Within BEEF-vdW, SeO2 (P4_2/mnm, No. 136) is found to have a shear modulus (Hill average) of 61.19 GPa, a Young's modulus (Hill average) of 161.0 GPa, an energy relative to the P1 structure of 399.8 meV/atom and a Poisson's ratio (Hill average) of 0.315.